crystal, method, remark, log10 of the forward rate constant in s⁻¹ (200 °C), log10 of the forward rate constant in s⁻¹ (300 °C), log10 of the forward rate constant in s⁻¹ (400 °C)
MoHI3(a) → MoI3(a) + H(a) on the Mo(110) facet, harmonic transition-state theory on r2SCAN+rVV10//rev-vdW-DF2, the same calculation in rev-vdW-DF2 missed its lab check on barriers, 10.3, 10.8, 11.2